Computed values

## one H2O molecule on free-standing graphene with a four-atom hole (one C and its three neighbours)
RPBE-D3(0) on r2SCAN+rVV10 geometries results
remark: r2SCAN+rVV10 missed its lab check on the few such cases measured
energy of physisorption (negative if energetically favourable): -0.165 eV